Simulation summary

- pristine (111) facet of Cu, ordered monolayer of the thiol C11H24S (R-SH → RS* + ½ H2, R = undecyl), surface density 3.64 molecules per nm², 1 in each cell: r²SCAN+rVV10 on rev-vdW-DF2 geometries (remark: this kind of calculation missed its lab check; without the metal adatoms that real thiolates bind; such changes were mostly too negative) change in work function on coating -1.05 eV